{"compound": "Nd4GeO8", "space_group": "Pnma", "method": "r²SCAN", "mean electron effective mass [m_e]": 0.52}
{"compound": "tetragonal ordered BaCd₀.₅Zn₀.₅AsF", "space_group": "P4̄m2, no. 115", "method": "r²SCAN", "mean electron effective mass [m_e]": 0.25}
{"compound": "triclinic In₂GaCl₃", "space_group": "P1̄, no. 2", "method": "r2SCAN+rVV10", "mean electron effective mass [m_e]": 0.43}
{"compound": "monoclinic RbNpSn₂Br₈", "space_group": "P2/m, no. 10", "method": "r2SCAN+rVV10", "mean electron effective mass [m_e]": 2.20}